{"compound": "gas-phase reaction TaI5 + HF → TaFI4 + HI", "method": "ωB97M-V//PBE0-D3(BJ)", "ΔH_298K for the reaction [kJ mol⁻¹]": -49.2, "reaction Gibbs free energy at 298 K and 1 bar [kJ mol⁻¹]": -54, "reaction Gibbs free energy at 500 K and 1 bar [kJ mol⁻¹]": -58, "reaction Gibbs free energy at 700 K and 1 bar [kJ mol⁻¹]": -63}
{"compound": "InGaZnO4 (amorphous, low density, 5.53 g/cm³)", "system": "O atom (bonded to 1 In, 1 Ga and 2 Zn; 2.10 Å from the defect) at an O vacancy holding one H (charge +1; as H on metal; the missing O was bonded to 3 Ga and 1 Zn; nearest metals Ga at 2.1 Å, Zn at 2.2 Å, Ga at 2.4 Å, Ga at 2.5 Å and Ga at 3.1 Å)", "method": "r²SCAN", "remark": "not checked against measurements; a learned potential made the glass; the structure isn't a minimum in HSE06; without the cell's charged background, about 0.2 eV higher per unit of positive charge; with the core hole its sign may differ", "initial-state contribution to the O 1s binding energy shift from the average over O atoms in the defect-free film [eV]": 0.26, "initial-state O 1s core-level shift (CLS) from the same atom's binding energy in the pristine structure [eV]": 0.34}
{"compound": "reaction Mo(CH2CHCH2)Cp(CO)2* + O* → MoCp(CO)2* + CH2CH(CH2)O* on Mo(110)", "method": "rev-vdW-DF2", "remark": "this method puts whole depositions too far uphill", "reaction energy E_rxn, non-interacting separate adsorbates [eV]": 0.59}
{"compound": "amorphous HfO2 with 6.7 OH/nm²", "system": "reaction O-H* + HfCp2Cl2 → O-Hf(C5H5)Cl2* + CpH (HfCp2Cl2 = dichlorobis(cyclopentadienyl)hafnium) at a full inhibitor layer of acetylacetone (enol) (bound by Hacac + OH* → C5H7O2* + H2O; 3.3 per nm²), cell footprint 1.19 nm², gas pressure set to 10 Pa", "method": "transition-state theory on HSE06-D3(BJ)//r2SCAN+rVV10", "remark": "not checked against measurements; from a constrained structure, not a true saddle; one patch of a glass that a learned potential made; with estimated vibrations", "log10 of the first-order rate constant for reaction of the adsorbed species, in s⁻¹, at 250 °C": -27.2}
{"compound": "lead monotelluride", "space_group": "Fm-3m", "system": "(111) coherent twin boundary with a cation twin plane, spacing between periodic images d = 30 Å", "method": "HSE06 on r2SCAN geometries", "remark": "not checked against measurements", "calculated band gap of the unfaulted crystal [eV]": 1.193}
{"compound": "wurtzite GaN co-doped with Mg (8.33% of cation sites) and Zr (8.33% of cation sites)", "system": "(0001) film, 0% biaxial strain, one Ga40Mg4Zr4N48 SQS, single-domain", "method": "r2SCAN+rVV10", "clamped-ion term e33^(0) [C m⁻²]": -0.85, "internal-strain contribution to the piezoelectric constant e33 [C m⁻²]": 2.10, "clamped-ion elastic constant C33 [GPa]": 418}
{"compound": "clean Si(001)-2×1", "system": "band of the Ge-H stretch of GeH bonded to B, Ge and two Si (one mode per cell) at the reacting site after the step BH3(g) → BH2* + H* (at the two atoms of one dimer (bare Ge and bare Ge)), 2.4 nm² cell", "method": "r2SCAN+rVV10", "remark": "the product may have lower forms", "mean bond length ⟨r⟩ of the stretching bonds [Å]": 1.549, "Cartesian interatomic force constant along the bond [eV/Å²]": 14.2}
{"compound": "an isolated pair of neutral Rb and La atoms", "system": "lowest electronic state found, spin-unrestricted", "method": "scalar-relativistic ωB97M-V", "remark": "unlike r2SCAN's", "net number of unpaired electrons at 0.6 Å": 2, "net number of unpaired electrons at 1.2 Å": 0.00, "net number of unpaired electrons at 1.3 Å": 0.00, "net number of unpaired electrons at 1.5 Å": 2, "net number of unpaired electrons at 1.6 Å": 2}
{"compound": "Al2O3", "space_group": "R-3c", "system": "corundum-type structure, in uniaxial strain normal to (11-20), lateral lattice held", "method": "r²SCAN", "lowest vibrational frequency of a small supercell strained 9% in tension (rigid translations removed, imaginary shown as negative) [THz]": 5.25, "lowest vibrational frequency of a small supercell strained 12% in tension (rigid translations removed, imaginary shown as negative) [THz]": 2.84}
{"compound": "second intermediate in the aqueous cleavage of the Si-N bond of Si(NH2)3-NHCH3 (a cluster model of SiCN) by HF with H3O⁺", "system": "3 further explicit waters, etchant at 1 mol/L, its parts already together, associative path; at this point: adduct", "method": "ωB97M-V/SMD//B3LYP-D4", "Si(central)–N(leaving) Wiberg index": 0.46, "IAO charge on the central Si atom [e]": 1.73, "q_IAO(leaving N) [e]": -0.62, "Wiberg bond index of the newly formed Si–O bond": 0.64}
{"compound": "gas-phase reaction GeMe(OH)3 → GeMe(OH)2 + OH", "method": "r2SCAN-D4//PBE0-D3(BJ)", "remark": "not checked against measurements", "BDE at 298 K [kJ mol⁻¹]": 426.2}
{"compound": "a-InZnO (In:Zn = 1:3)", "system": "O atom (bonded to 1 In and 3 Zn; 2.99 Å from the defect) at interstitial H (charge -1; as a hydroxyl; nearest metals In at 2.3 Å, Zn at 2.4 Å, Zn at 2.6 Å, In at 2.7 Å and Zn at 2.7 Å)", "method": "HSE06 on r2SCAN geometries", "remark": "such values missed their lab check; a learned potential made the glass; it may ionize in a larger cell; metals trap two of the electrons, and in HSE06 such forms are almost never as stable as charge +1; the sign means little, as η is near 1", "¹⁷O quadrupole coupling C_Q (eQV_zz/h) [MHz]": -3.61}
{"compound": "β-Si3N4", "space_group": "P63/m", "system": "P on Si's site, charge 0, spin 1/2, about C1 symmetry, nucleus: Si with 4 N at 1.73 Å, 4.9 Å from the atom with the most spin", "method": "DD-PBE0 on HSE06 geometries", "remark": "this charge is never the stable one", "Voronoi spin population of the atom [electrons]": 0.010}
{"compound": "unsupported ultrathin film of rutile-phase TiO2 (P42/mnm) consisting of 6 cation planes parallel to (101)", "system": "2×1 supercell, 7 H2O adsorbed on each surface per 50 Å² cell", "method": "one-shot HSE06 on r2SCAN+rVV10 orbitals and geometries", "remark": "not checked against measurements; some molecules are loosely bound and turn easily; sensitive to the arrangement of H; one-shot gaps come out too wide in this compound; the k-mesh can miss a band edge", "electron affinity (EA) from the bulk conduction band minimum, higher-vacuum-level face [eV]": 3.74, "EA (bulk band edge, lower-vacuum-level surface) [eV]": 3.62}
{"compound": "reaction Ru(chd)* + O* → Ru* + cyclo[CH(O)CH2CH2CHCHCH]* on Ru(0001)", "system": "chd: 1,3-cyclohexadiene", "method": "optB88-vdW//rev-vdW-DF2", "remark": "this method puts whole depositions too far uphill", "reaction energy E_rxn, non-interacting separate adsorbates [eV]": 0.76}
{"compound": "SiH2(a) → SiH(a) + H(a) on the Ir(111) facet", "method": "harmonic transition-state theory on r2SCAN+rVV10//rev-vdW-DF2", "remark": "the same calculation in rev-vdW-DF2 missed its lab check on barriers; no saddle was found on the path", "log10 of the reverse rate constant in s⁻¹ at 300 °C, per site at unit coverages": 4.1}
{"compound": "2,2,6,6-tetramethyl-3,5-heptanedione (enol) adsorbed on TiN(111), with a full layer of O in the places of the next N, and H on one O in three", "system": "molecularly adsorbed at 0.62 per nm²", "method": "rev-vdW-DF2", "remark": "not checked against measurements; an idealized termination", "electronic adsorption energy ΔE_ads, exothermic negative [eV]": -1.12}
{"compound": "the gas-phase dissociative electron attachment e⁻ + LaBr → La⁻ + Br", "method": "PBE0-D3(BJ)//ωB97X-D3(BJ)", "remark": "not checked against measurements; includes a large, rough spin-orbit shift; a ground state's spin is unsure; an atom's spin-orbit lowering may be too small", "E_th (thermochemical, 0 K) [eV]": 4.05}
{"compound": "cobalt monosilicide", "space_group": "P213", "system": "free-standing (100) slab, 2.41 nm thick,, 44 atomic layers, both surfaces Co/Si-terminated and cut 0.87 Å above the next Co/Si plane, T = 300 K, transport along the lower-conductivity in-plane <100> direction", "method": "RPBE on rescaled r2SCAN geometries", "remark": "not checked against measurements; functionals differ widely on its moments", "width-normalised ballistic conductance for a chemical potential shift of -0.2 eV [G₀/nm]": 7.85, "width-normalised ballistic conductance for a chemical potential shift of -0.1 eV [G₀/nm]": 5.87, "width-normalised ballistic conductance for a chemical potential shift of +0.1 eV [G₀/nm]": 5.44, "width-normalised ballistic conductance for a chemical potential shift of +0.2 eV [G₀/nm]": 5.59}
{"compound": "interstitial molecular H2 in amorphous gallium zinc oxide (Ga:Zn = 1:5)", "system": "mean for sites next to voids, Fermi energy at the conduction band edge, with respect to gaseous H2", "method": "HSE06 (relaxed in HSE06)", "remark": "a learned potential made the glass; not checked against measurements", "defect formation energy (DFE) for q = 0, H2 in molecular form [eV]": 0.17}
{"compound": "amorphous In-Ga-Zn oxide (In:Ga:Zn = 3:1:2)", "system": "O atom (bonded to 1 In, 1 Ga and 2 Zn at 1.87 to 2.17 Å), defect-free, quenched sample 3", "method": "r2SCAN with semicore states", "remark": "such values missed their lab check; a learned potential made the glass", "¹⁷O quadrupole coupling C_Q (eQV_zz/h) [MHz]": 2.45}
{"compound": "bare (0001)-oriented cobalt surface", "system": "Cl atom (bonded to 3 Co of the surface; one of 2 alike) of the adsorbed product of the step MoO2Cl* → MoO2* + Cl* (earlier: MoO2Cl2 dissociates at its bond to Cl), coverage = 1.19/nm2", "method": "r2SCAN ΔSCF on r2SCAN+rVV10 geometries", "remark": "not checked against measurements; the product may have lower forms", "Cl 2p3/2 core-electron binding energy shift (ΔCEBE) relative to Cl bound to Mo in an isolated MoO2Cl2 molecule once the adsorbate-free substrate's work function is added [eV]": -2.93, "Cl 2p3/2 XPS shift due to initial-state effects, relative to Mo-bound Cl in MoO2Cl2 vapor, after adding the work function of the surface without adsorbate [eV]": -0.08, "final-state contribution to the Cl 2p3/2 core-level shift relative to Cl bonded to Mo in gas-phase MoO2Cl2, with the work function of the adsorbate-free surface added [eV]": -2.85}
{"compound": "the reaction SiCl3N(CH3)2* → SiCl2N(CH3)2* + Cl* on Si-terminated Mo3Si(110)", "method": "rev-vdW-DF2", "remark": "this method missed its lab check", "transition-state energy referenced to the vapour-phase reactant [eV]": -0.40}
{"compound": "a free-standing (110) film of 6 cation layers cut from tetragonal (P42/nmc) Hf0.5Zr0.5O2", "system": "indexed on a 3.6 × 3.6 × 5.2 Å cell, Hf and Zr in alternate planes, with 1 × (O replaced by 2 Cl) on each face per 26 Å² cell", "method": "r2SCAN+rVV10", "remark": "not checked against measurements; the film left that phase as it relaxed, and what it became depends on the search", "mean Bader charge of the cations in cation layer 1, counted inward from the surface and averaged over the two faces [e]": 2.57, "mean Bader charge of the cations in cation layer 2, counted inward from the surface and averaged over the two faces [e]": 2.67, "mean Bader charge of the cations in cation layer 3, counted inward from the surface and averaged over the two faces [e]": 2.67}